DFT results

gas-phase dissociation (CF3)2C=CH2⁻ → (CF3)2CCH⁻ + H, parent molecule: hexafluoroisobutene / ωB97M-V//ωB97X-D3(BJ) (remark: not checked against measurements) / dissociation energy at 0 K 2.85 eV
hydroxylated (101) face of α-cristobalite (SiO2) bearing 4.9 Q³ silanols per nm², etch step (*O)SiF3 + COF2(g) → *OCOF + SiF4(g) (COF2 breaking the last Si-O back bond; once the site has reacted with 2 HF), simulation box with 1.63 nm² in-plane area / transition-state theory on HSE06-D3(BJ)//r2SCAN+rVV10 (remark: r2SCAN+rVV10 missed its lab check on barriers) / log10 of the rate of crossing the barrier in s⁻¹ (from the gas at 1 Torr, per free site, 25 °C) -41.0 / log10 of the rate of crossing the barrier in s⁻¹ (from the gas at 1 Torr, per free site, 250 °C) -24.1 / log10 of the rate of crossing the barrier in s⁻¹ (from the gas at 1 Torr, per free site, 600 °C) -14.8 / log10 of the rate constant of crossing the barrier in s⁻¹ (from the adsorbed state, 25 °C) -34.9 / log10 of the rate constant of crossing the barrier in s⁻¹ (from the adsorbed state, 250 °C) -16.1 / log10 of the rate constant of crossing the barrier in s⁻¹ (from the adsorbed state, 600 °C) -6.1
clean α-Al2O3(0001) slab, N atom (bonded to 2 H and N, and to Al of the surface) of intact adsorbed N2H4, 0.73 nm⁻² coverage / HSE06 ΔSCF on r2SCAN+rVV10 geometries / core-level N 1s binding energy (from the vacuum level of the adsorbate-free surface, calibrated to one measured line) 407.23 eV
MoCl5 + Al → MoCl4 + AlCl reaction with all species adsorbed on Mo(321) / r2SCAN+rVV10//rev-vdW-DF2 (remark: this method puts whole depositions too far uphill) / reaction energy (each species adsorbed separately) -0.77 eV
TS1 structure for attack of H3PO4 on Y(OH)F(H2O)-OY(OH)2(H2O) (a molecular model of Y2O3) leading to Y–O cleavage in water, 3 further explicit waters, etchant at 1 mol/L, a path on which the metal first binds the new group; at this point: Y-O forms / ωB97M-V/SMD//B3LYP-D4 / Y-O Wiberg bond order (bond to the leaving group) 0.47 / intrinsic atomic orbital charge on the central Y 1.60 e / intrinsic atomic orbital charge on the leaving O -0.83 e / Y-O Wiberg bond order (forming bond) 0.07
the gas-phase dissociative ionization e⁻ + TiCl2(OH) → TiCl(OH) + Cl⁺ + 2 e⁻ / r2SCAN-D4//ωB97X-D3(BJ) (remark: not checked against measurements) / thermochemical threshold energy at 0 K 17.87 eV
clean InP(001)-(2×4) with surface heterodimers, reaction CBr4(g) → CBr3* + Br* (dissociative adsorption; CBr3 goes to the In atom and Br to the P atom) at the two atoms of one dimer (bare In and bare P), slab model with a 2.77 nm² lateral cell / rev-vdW-DF2//r2SCAN+rVV10 (remark: r2SCAN+rVV10 missed its lab check on barriers) / activation barrier (from the adsorbed state) 0.59 eV / transition-state energy (relative to the separated reactants) -0.08 eV / reverse barrier 1.13 eV
gas-phase reaction WF3Cl3 → WF3Cl2 + Cl / PBE0-D3(BJ) / bond dissociation enthalpy at 298 K 261.9 kJ/mol / reaction entropy at 298 K and 1 bar 150 J/(mol K)
low-density non-crystalline InGaZnO4 (mass density 5.24 g/cm³), Ga atom (neighbours O at 1.84, 1.85 and 1.85 Å; nearest metal Ga at 2.77 Å; 1.82 Å from the defect) at an O vacancy (charge +1; the missing O was bonded to 2 Ga and 1 Zn; nearest metals Ga at 1.6 Å, Ga at 1.8 Å, Zn at 2.0 Å, Zn at 3.1 Å and Ga at 3.7 Å) / HSE06 on r2SCAN geometries (remark: not checked against measurements; a learned potential made the glass; this method's Ga and In couplings were 30 to 70% too small in two measured radicals; the isotropic part lacks core polarization; this form is never the stable one in HSE06) / isotropic ⁶⁹Ga hyperfine coupling 603 MHz / principal ⁶⁹Ga hyperfine value (smallest in size) 549 MHz / principal ⁶⁹Ga hyperfine value (middle in size) 552 MHz / principal ⁶⁹Ga hyperfine value (largest in size) 709 MHz
gas-phase reaction Hf(MeCp)2(CH3)2 + Si(NH2)4 → Hf(MeCp)2(CH3)(NH2) + Si(CH3)(NH2)3, second reactant: a molecular model of an amino group; surface modeled: silicon nitride / ωB97X-D3(BJ) / Si-N distance (reacting bond in the second reactant) 1.72 Å / Si-N Mayer bond order (reacting bond in the second reactant) 1.18 / Hirshfeld charge on the Si in the second reactant 0.46 e
gas-phase dissociative ionization e⁻ + InMe2F → InMeF + CH3⁺ + 2 e⁻ / B2GP-PLYP-D3(BJ)//ωB97X-D3(BJ) (remark: not checked against measurements) / thermochemical threshold energy at 0 K 12.36 eV
t-ZrO2, interstitial Li (Li(i)) / DD-RSH-CAM (remark: a lower state may be missing; a further charge may be stable; this method missed its lab check) / highest stable charge 1 e / lowest stable charge 0.00 e
the reaction Ti(N(CH3)2)* → Ti* + N(CH3)2* on N/Ti-terminated TiN(100) / RPBE//rev-vdW-DF2 (remark: this method puts whole depositions too far uphill) / reaction energy (each species adsorbed separately) 1.11 eV
gas-phase dissociative ionization e⁻ + ZnMeF → ZnMe⁺ + F + 2 e⁻ / PBE0-D3(BJ)//ωB97X-D3(BJ) (remark: not checked against measurements) / thermochemical threshold energy at 0 K 12.66 eV
Se-site substitutional O2 in a single layer of InSe in vacuum / r2SCAN+rVV10 (remark: the carrier is lower when delocalised; one charge is never the lowest in HSE06 (negative U); such values missed their lab check) / transition level above valence band (0/-1) 2.40 eV / transition level below conduction band (0/-1) -0.33 eV / transition level relative to the vacuum level (0/-1) -3.87 eV / transition level above valence band (-1/-2) 2.14 eV / transition level below conduction band (-1/-2) -0.07 eV / transition level relative to the vacuum level (-1/-2) -4.12 eV
isolated neutral Cr–Ge diatomic system, lowest-energy electronic solution found, head-on encounter, energy as ECM / scalar-relativistic CCSD(T) (remark: not checked against measurements) / distance of closest approach (at 1000 eV) 0.535 Å / distance of closest approach (at 3000 eV) 0.3779 Å
a-In–Ga–Zn–O with cation ratio In:Ga:Zn = 4:1:1, O atom (bonded to 2 In and 1 Ga; to 3 In and 1 Ga without the defect; 2.10 Å from the defect) at an O vacancy (charge 0; the missing O was bonded to 2 In, 1 Ga and 1 Zn; nearest metals Ga at 1.3 Å, In at 2.0 Å, In at 2.4 Å, Zn at 2.5 Å and In at 3.5 Å) / r2SCAN meta-GGA (remark: not checked against measurements; a learned potential made the glass; with the core hole its sign may differ) / initial-state O 1s binding-energy shift (relative to its element's mean in the defect-free film) 0.52 eV / initial-state O 1s binding-energy shift (relative to the same atom without the defect) 0.33 eV
polar orthorhombic (Pca21) HfO2 with Nd on 6.25% of the cation sites and compensating vacancies on 1.56% of the O sites, stress-free, one quasi-random Hf30Nd2O63 cell / r2SCAN+rVV10 / density 10.249 g/cm³ / effective polar phonon frequency 300 cm-1
reaction cymene* → cyclo[C(C(CH3)2)CHCHC(CH3)CHCH]* + H* on Ru(0001), cymene: p-cymene / RPBE//rev-vdW-DF2 / activation barrier from the adsorbed reactant 0.24 eV / energy of the transition state relative to the gas-phase reactant 0.12 eV
amorphous HfO2 surface at a coverage of 6.7 OH per nm², C atom (in C3H9Si; bonded to 3 H and Si; one of 3 alike) of the adsorbed product of the step O-H* + SiMe3(NMe2) → O-SiMe3* + HNMe2, 0.84 nm⁻² coverage / r2SCAN ΔSCF on r2SCAN+rVV10 geometries (remark: its lab check passed, but had no case like this; one small patch, and a learned potential made the glass; the product may have lower forms) / core-level C 1s binding energy (from the vacuum level of the adsorbate-free surface, calibrated to one measured line) 288.52 eV
the gas-phase dissociative ionization e⁻ + TiCl(OH)3 → TiCl(OH)2 + OH⁺ + 2 e⁻ / PBE0-D3(BJ)//ωB97X-D3(BJ) (remark: not checked against measurements) / thermochemical threshold energy at 0 K 17.28 eV
clean (111) surface of copper, one impact of a neutral 15 eV Ar atom, at normal incidence, aiming point 0.1 Å from the highest Cu atom, line of incidence 0.10 Å from surface Cu and 1.36 Å from Cu at a depth of 2.1 Å, substrate at 0 K, when the force on the projectile peaks / r2SCAN+rVV10 on r2SCAN geometries (remark: not checked against measurements; one trajectory, not a mean) / potential energy (relative to the slab at rest and the projectile far away) 9.85 eV
Cl substituting for Ni at the metastable form of the coincidence interface of Si-terminated NiSi2(111) with N-terminated TiN(111), solute coverage 1 atom per 0.88 nm², 7:12 coincidence cell, 10.9° rotation, TiN strained -2.8% and -2.8% / RPBE (remark: the same calculation in r2SCAN missed its lab check; an idealized interface, with no sites tried inside the TiN; the clean interface may be only metastable; the fracture surfaces are metastable; a lower, rearranged form isn't counted; the conductor would break within itself first) / Rice-Wang change in the work of separation per solute atom (negative if embrittling) (solute on the NiSi2 fracture surface) -1.17 eV
a-GaZnO (Ga:Zn = 1:5), Zn atom (bonded to 4 O; 2.61 Å from the defect) at an O vacancy holding one H (charge -1; as H on metal; the missing O was bonded to 2 Ga and 1 Zn; nearest metals Ga at 1.7 Å, Zn at 1.8 Å, Ga at 2.5 Å, Zn at 3.1 Å and Zn at 3.3 Å) / r2SCAN meta-GGA (remark: such values missed their lab check; a learned potential made the glass; metals trap two of the electrons, and in HSE06 such forms are almost never as stable as charge +1) / quadrupole coupling C_Q of ⁶⁷Zn 24.7 MHz / field-gradient asymmetry η 0.22